Crystal, Symmetry, Theory, Mean atomic volume [Å³ per atom]
Bi4As2S3, P4/mmm, r²SCAN+rVV10, 25.8